DFT results

DFT-PBEsol run on RbGdSeS (P2/m), on the lattice of CsGdSeS finished: VRH shear modulus G = 20.47 GPa, Young's modulus E in the Hill approximation = 50.07 GPa, maximum local spin moment = 6.932 Bohr magnetons, Poisson's ratio from the Hill-averaged bulk and shear moduli = 0.223, isotropic aggregate VP = 3.442 km/s, transverse sound velocity vt of the polycrystalline aggregate = 2.055 km/s
PBEsol+DMFT run on Ruddlesden–Popper Ru2Sr3O7 (I4/mmm), +2% isotropic strain within the (110) plane finished: calculated Eg = 0.00 eV